Computed values

* Mg₂Y₃Au₃Zn (Cm), neutral V_Au defect (next to 2 Mg, 6 Y and 1 Zn), 27-atom cell: r2SCAN-L density of states within about 0.4 eV of the Fermi level 0.726 states/eV per atom